Simulation summary

r2SCAN gives the antiphase boundary on (110) in SiC (space group F-43m) (after sliding sideways from the ideal structure, under 3% compressive strain along the plane's normal, counting the work against that constant stress) an expansion normal to the fault plane of 0.077 Å.
r2SCAN gives the antiphase boundary on (110) in GaAs (space group F-43m) (after sliding sideways from the ideal structure, with 2×10²⁰ free electrons per cm³) an expansion normal to the fault plane of 0.056 Å.